DFT results

Crystal	Symmetry	Case	measured	Method	Remark	EA [eV]
rhombohedral ordered ZnS0.5Te0.5 (11-20) surface	No. 160	film thickness 6.1 Å	-	revTPSS	-	3.73
wurtzite BeO	P63mc	(11-20) surface, 10.8 Å film	BeO (P63mc): electron affinity 1.5 eV	PBE	-	1.34
r-boron nitride	-	2D sheet, 4 ML	BN (cubic, F-43m): electron affinity -0.3 eV	rev-vdW-DF2	doubtful	1.61
monoclinic HfSn3Se8 (hafnium tin selenide)	No. 10	2D sheet, 2 ML	-	PBE+D3(BJ)	-	5.68
AsN (arsenic nitride)	-	2D sheet	-	HSE06	-	2.85
InN (indium nitride)	-	(11-20)-oriented surface, film thickness 5.4 Å	InN (P63mc): electron affinity 5.8 eV (approximate value)	r²SCAN	-	4.76
Bi2S3	R-3m	sheet, 2 layers	-	PBE+D3(BJ)	-	5.31
K2S	Fm-3m	(111) surface, 17.0 Å film	-	r²SCAN	-	0.76
GeSc2Te4	I-4m2	(100) surface, 11.7 Å film	-	HSE06	-	3.98
monoclinic Al3BP4 (010) surface	No. 8	film thickness 9.3 Å	-	PBE0@PBE	-	3.39
rhombohedral ordered AlAs0.2Sb0.8 (11-20) surface	No. 160	film thickness 8.6 Å	-	PBEsol	-	4.27
rhombohedral MoAsF	No. 160	2D sheet, 3 ML	-	LDA	doubtful	5.85
GaP (gallium phosphide)	-	(110)-oriented surface, film thickness 9.6 Å	electron affinity 3.45 eV (single crystal, (110) face, cleaved surface, approximate preliminary value, photoemission)	RPBE	-	4.12
trigonal ordered Ga0.5Al0.5As0.5Sb0.5 (11-20) surface	No. 156	film thickness 6.3 Å	-	PBE	-	4.59
rhombohedral Sb2Te3 (antimony telluride)	No. 166	2D sheet, 1 monolayer	-	PBE+D3(BJ)	-	4.13
orthorhombic Ga2AlN3 (gallium aluminum nitride)	No. 44	(010)-oriented surface, film thickness 4.7 Å	-	PBEsol	-	4.10
cubic TlAs (thallium arsenide)	No. 216	(110)-oriented surface, film thickness 11.2 Å	-	PBE	-	4.56
rhombohedral Bi2Te2Se	No. 166	2D sheet, 2 ML	-	HSE06@PBE	-	4.45
rhombohedral AsSbSeTe2	No. 160	2D sheet, 1 monolayer	-	LDA	-	4.44
ordered SnPtSe3.5S0.5	-	2D sheet	-	HSE06@PBE	doubtful: the reference from which the result counts may be unsound	4.34
orthorhombic ordered Ga0.5Al0.5N (100) surface	No. 31	film thickness 7.9 Å	-	PBE+D3(BJ)	-	3.49
cubic ordered Sn0.5Ge0.5 (110) surface	No. 216	6.5 Å thick hydrogen-passivated film	-	PBE	-	3.41
alpha-cristobalite-like carbon dioxide (100) surface	No. 92	film thickness 4.0 Å	-	r²SCAN	-	2.94
KAlMo2O8	P-3m1	(10-10) surface, 9.7 Å film	-	HSE06@PBE	-	5.42